DFT results

HSE06 run on interstitial Si near the interface of SiO2 on Si(001) (model 3), bonded to 4 Si (charge +2) or 4 Si (charge -1), 5.4 Å into Si from interface 1 (remark: one site in one model; its depth differs with its charge; this method missed its lab check) finished: Fermi-contact term A_iso for Si-29, atom of highest spin density, q = +1 = -50.9 MHz